With r2SCAN+rVV10, we obtain for a surface O atom (bonded to Hf, and to W of the adsorbate; 1.1 Å above the adsorbate-free surface's top heavy atom) beside intact adsorbed WF6 on bare monoclinic HfO2(001) (coverage 0.95 per nm²) (remark: the surface is metastable, as it has a lower form; at best metastable, as a reacted form is lower; a bond of the surface opens) a bond length d(O-Hf) of 2.44 Å and a substrate–adsorbate bond distance d(O–W) of 1.72 Å.